{"compound": "Cs4RhO4", "space_group": "C2/m, No. 12", "method": "HISS", "remark": "doubtful", "hole effective mass (harmonic mean over directions) [m₀]": 2.302}
{"compound": "CoRh2Pd12", "space_group": "C2/m, No. 12", "method": "SevenNet-0 (machine-learned potential)", "enthalpy of formation [eV/atom]": 0.0}
{"compound": "Cs2Mn3Se4", "space_group": "Ibam, No. 72", "system": "neutral V_Mn (site 1 of 2), 36-site supercell, all Δμ = 0 relative to the elemental phases", "method": "TM", "remark": "not the ground state; doubtful: it includes the strain energy of another functional's geometry", "E_f [eV]": 2.9}
{"compound": "open-framework Si (Si24)", "system": "Ag_Si (site 1 of 3), 2.78% Ag substitution", "method": "r²SCAN", "maximum spin magnetic moment on a single atom [μ_B]": 0.092}
{"compound": "TaNb2W3 (101) surface", "space_group": "P4/mmm, No. 123", "system": "12.2 Å thick", "method": "r²SCAN", "specific surface energy [J/m²]": 3.4}
{"compound": "PdTe", "space_group": "R-3m, No. 166", "system": "neutral H_i, 28-atom supercell, Te-rich conditions", "method": "PET-OMAD-S (machine-learned potential)", "remark": "doubtful: it includes the strain energy of another functional's geometry", "E_f [eV]": 0.6}
{"compound": "Sc2Mn3Al", "space_group": "R-3m, No. 166", "system": "Lu_Sc, 1 in every 8 substituted", "method": "LDA", "density of states within about 0.4 eV of the Fermi energy [states/eV per atom]": 1.058}
{"compound": "HfPtSe3Te", "space_group": "C2/m, No. 12", "method": "r2SCAN+rVV10", "remark": "doubtful: it includes the strain energy of another functional's geometry", "enthalpy of formation [eV/atom]": -0.8}
{"compound": "TlMnVBr6", "space_group": "P312, No. 149", "system": "neutral Va_Br, 27-site supercell, all Δμ = 0 relative to the elemental phases", "method": "r2SCAN+rVV10", "remark": "doubtful: it includes the strain energy of another functional's geometry", "E_f [eV]": 1.5}
{"compound": "Sc4GeO8", "space_group": "C2/m", "system": "neutral Sc vacancy (4-fold site), 26-atom cell", "method": "r²SCAN", "remark": "doubtful", "average outward displacement of the defect's nearest neighbors [Å]": 0.356, "maximum host-atom displacement Δr_max [Å]": 1.140}
{"compound": "Ag3TeSeS2F", "space_group": "Cm", "method": "HSE06", "enthalpy of formation [eV/atom]": -0.4}
{"compound": "TaSi7C8", "space_group": "Cm, No. 8", "system": "neutral Ta_Si (site 7 of 7), 32-site supercell", "method": "r2SCAN+SOC", "density of states within about 0.4 eV of the Fermi energy [states/eV per atom]": 0.215}
{"compound": "Pt2AgB", "space_group": "R3m, No. 160", "method": "r²SCAN", "enthalpy of formation [eV/atom]": -0.1}
{"compound": "KYGeS4", "space_group": "P21, No. 4", "system": "neutral V_K, 28-site supercell", "method": "r²SCAN", "average outward displacement of the defect's nearest neighbors [Å]": 0.026, "maximum host-atom displacement Δr_max [Å]": 0.131}
{"compound": "NbCuAl2", "space_group": "P4/mmm", "system": "neutral N interstitial, 32-atom cell, from the pure elements", "method": "PBEsol", "E_f [eV]": 0.0}
{"compound": "Cs2AuSb", "space_group": "Cmcm, No. 63", "method": "MS-PBEl", "calculated max. energy gap near E_F [eV]": 1.353, "calculated ε(lowest unoccupied) − ε(highest occupied) [eV]": 1.353}
{"compound": "Pt5PdCu4", "space_group": "P4/mmm, No. 123", "method": "EAM (force field)", "volume [Å3/atom]": 13}
{"compound": "MgRuAs", "space_group": "P4/nmm, No. 129", "method": "r²SCAN", "density of states within about 0.4 eV of the Fermi energy [states/eV per atom]": 0.454}
{"compound": "RuAgF6", "space_group": "P-31c", "method": "r²SCAN", "Voigt–Reuss–Hill shear modulus [GPa]": 6.59, "Young's modulus (Voigt–Reuss–Hill average) [GPa]": 17.46, "second-order elastic constant C11 [GPa]": 23.39, "second-order elastic constant C12 [GPa]": 10.88}
{"compound": "Pd6InSb", "space_group": "P-6m2, No. 187", "method": "HSE06", "density of states within about 0.4 eV of the Fermi energy [states/eV per atom]": 0.293}
{"compound": "MoSi2-type Ti2Pd", "space_group": "I4/mmm", "system": "As substituting for Ti, 1 in 18", "method": "PBEsol", "substitution energy E_sub [eV]": -0.5}
{"compound": "Hf2NbGa (110) surface", "space_group": "P4/mmm, No. 123", "system": "4.9 Å thick", "method": "HISS", "remark": "doubtful: it includes the strain energy of another functional's geometry", "specific surface energy [J/m²]": 2.1}
{"compound": "KAgF6 (11-20) surface", "space_group": "R-3m, No. 166", "system": "3.8 Å thick", "method": "HSE06", "specific surface energy [J/m²]": 0.1}
{"compound": "Ba3Ru2BiO9", "space_group": "P-3m1, No. 164", "method": "r²SCAN", "lattice parameter a [Å]": 5.850, "cell length c [Å]": 7.190}